* rhombohedral As(0001)/β-SiB3(110): r2SCAN+rVV10 (remark: this method failed a lab check: work of separation) work of separation 1.69 J/m²
* orthorhombic YGe(010)/orthorhombic PbZrO3(100): r2SCAN+rVV10 (remark: this method failed a lab check: work of separation) work of separation 1.13 J/m²